First-principles data

1. Ba4Mg5La [P4/mmm], neutral H interstitial, 40-atom cell, from the pure elements: DFT (r2SCAN) E_form -0.56 eV
2. I4K2Pt [P4/mmm, No. 123]: DFT (PBEsol) Debye temperature from elastic wave velocities 104.3 K
3. L21 AlCo2Ta, Ta-site La, 1/8 substitution: rev-vdW-DF2 (remark: doubtful: it includes the strain energy of another functional's geometry) substitutional energy 1.92 eV
4. InN4Sc2Y [Imma, No. 74], In-site Hg, 1/4 substitution: BLYP calculated maximum bandgap in the neighbourhood of the Fermi energy 0.637 eV, calculated highest occupied to lowest unoccupied eigenvalue gap 0.000 eV
5. In6P2As3Sb [Pmm2]: WC calculated VBM–CBM gap 0.00 eV
6. Hf2Si2TaZr [Fmm2, No. 42], Hf-site Nb, 1/12 substitution: DFT (PBEsol) substitutional energy 0.30 eV
7. LiNa4O5Sb [Cm, No. 8]: DFT (r2SCAN) heat of formation -1.79 eV atom⁻¹
8. Ba5Mg4In4 [C2/m]: DFT (r2SCAN) lattice parameter along the a axis 18.99 Å, cell parameter along the b axis 5.092 Å, cell parameter along the c axis 13.43 Å, mass density 4.496 g/cm^3, mean distance to the closest neighbouring atom 3.209 Å, β (conventional cell) 135.0 deg
9. N2WZr [P-6m2, No. 187], Zr-site Hf, 1/8 substitution: DFT (r2SCAN) (remark: doubtful) mean density of states in a window of roughly ±0.4 eV centred on EF 0.365 states/eV per atom
10. AuOScSe [P2_1, No. 4], neutral Au-site vacancy (2-fold site), cell size N_atoms = 32: r²SCAN+D3(BJ)-ATM (remark: doubtful) total spin magnetic moment of the cell 0.333 Bohr magnetons, largest on-site spin moment 0.087 Bohr magnetons
11. Ag2Pd9Sc [P4/mmm, No. 123], Ag-site Au, 1/8 substitution: DFT (PBEsol) substitutional energy -0.19 eV
12. GaNi3Pt4 [C2/m, No. 12], neutral Ni-site vacancy (next to 4 Ni and 8 Pt), 32-site supercell, all Δμ = 0 relative to the elemental phases: DFT (PBEsol) E_form 1.17 eV
13. AgIr2Mg3 [P4/mmm, No. 123], (110) slab, 11.2 Å slab: DFT (PBEsol) (remark: doubtful) mean density of states in a window of roughly ±0.2 eV centred on EF 0.475 states/eV per atom
14. BiCo2O6 [P-31m, No. 162]: DFT (PBEsol) (remark: without LO-TO splitting) highest-frequency Γ mode without LO–TO splitting 632 cm^-1
15. Au5Ag6In3 [P3m1], Sn substituting for In (site 3 of 3), 16.7% Sn: DFT (r2SCAN) lattice parameter along the a axis 3.035 Å, cell parameter along the c axis 32.87 Å, ⟨d⟩ from the doped site to its 12 NNs 3.058 Å, ΔV_atom/V_atom 0.692 %
16. B4Fe5Ni3 [Amm2, No. 38]: HSE12s mean density of states in a window of roughly ±0.4 eV centred on EF 0.251 states/eV per atom, spin polarization near EF -18.27 %, largest on-site spin moment 3.267 Bohr magnetons
17. IrPtSn4 [P4/mmm, No. 123]: HSEsol mean density of states in a window of roughly ±0.2 eV centred on EF 0.206 states/eV per atom
18. La2BiS [R-3m], (11-20) surface, 10.9 Å film: DFT (r2SCAN) vacuum work function 2.97 eV
19. Sn2InSbTe5 [Cmc21], sheet, 2 layers: vdW-DF-C09 E_vac − E_CBM 3.71 eV
20. CoNi6Sb [P4/mmm]: SOGGA11 magnetization M 0.50 μB/atom
21. Ca5MnP4 [Cm], neutral Mn-on-Ca antisite (site 3 of 5), 30-atom cell: PBEsol+DMFT (remark: not the ground state) largest long-lived d-shell local moment in the paramagnetic state 4.784 Bohr magnetons, highest instantaneous on-site magnetic moment of the d electrons 4.808 Bohr magnetons
22. LaMgSi2 [I4_1/amd, No. 141]: DFT (r2SCAN) heat of formation -0.63 eV atom⁻¹
23. La6IrCoPt2 [R3], Sr substituting for La (site 2 of 2), 1 in 24: SG4 mean density of states in a window of roughly ±0.4 eV centred on EF 0.746 states/eV per atom
24. Ca2Ir3V [P6_3/mmc, No. 194]: DFT (r2SCAN) heat of formation -0.54 eV atom⁻¹